Computed values

Ti4MnSe8 (R-3m); r2SCAN; lattice parameter a: 7.199 Å; cell parameter along the c axis: 19.11 Å
HfSe (I4₁md); r2SCAN; lattice parameter a: 3.550 Å; cell parameter along the c axis: 12.28 Å
HfTi₅N₅ (P-1), carbon replacing nitrogen (CN) (site 1 of 3), sublattice concentration 1/15; r2SCAN; lattice parameter a: 4.330 Å; lattice parameter b: 5.266 Å; cell parameter along the c axis: 6.043 Å; mean dopant–neighbour distance over the 6 closest atoms: 2.162 Å; relative change in volume per atom: 0.480 %
quadruple perovskite CaCu₃Mn₄O₁₂, antimony replacing manganese (SbMn), sublattice concentration 1/8; r2SCAN; lattice parameter a: 7.283 Å; mean dopant–neighbour distance over the 6 closest atoms: 1.971 Å; relative change in volume per atom: 2.843 %
Zn₃Al (I4/mmm); r2SCAN; lattice parameter a: 3.893 Å; cell parameter along the c axis: 7.845 Å
Sn₂Ge₃ (C2), indium replacing tin (InSn) (next to 2 Ge and 2 Sn), sublattice concentration 1/12; r2SCAN; lattice parameter a: 13.46 Å; lattice parameter b: 6.041 Å; cell parameter along the c axis: 9.520 Å; mean dopant–neighbour distance over the 4 closest atoms: 2.704 Å; relative change in volume per atom: -0.087 %
Nb₁₄MoIn (P4/mmm); r2SCAN; lattice parameter a: 6.614 Å; cell parameter along the c axis: 6.604 Å
Ga₆Te₃Se₂S (Cm); r2SCAN+D3(BJ); lattice parameter a: 16.74 Å; lattice parameter b: 3.900 Å; cell parameter along the c axis: 12.33 Å